At the r2SCAN level, cubic VMo (space group Fd-3m) shows a density ρ of 8.48 g/cm³, a decomposition energy (negative if stable) of 24 meV/atom, an atomization energy per atom of 5.26 eV/atom and an electronic density of states at the Fermi level N(EF) of 0.78 per eV per atom.